First-principles data

| crystal | system | theory | remark | net GPC (Ru, 100 °C) [atoms/nm²] | net GPC (Ru, 200 °C) [atoms/nm²] |
|---|---|---|---|---|---|
| thermal atomic layer deposition of Ru on Ru(0001) from RuOF4 and Al(CH3)3, with RuOF4 dosed first | doses: 10 Pa for 2 s then 100 Pa for 10 s, with 5 s purges | a mean-field microkinetic model on RPBE//rev-vdW-DF2 (worse than guessing on published processes) | this model missed its lab check; no growth of Ru, with solid AlF3 favoured; that may be false, as this functional puts deposition too far uphill | 0.00 | 0.00 |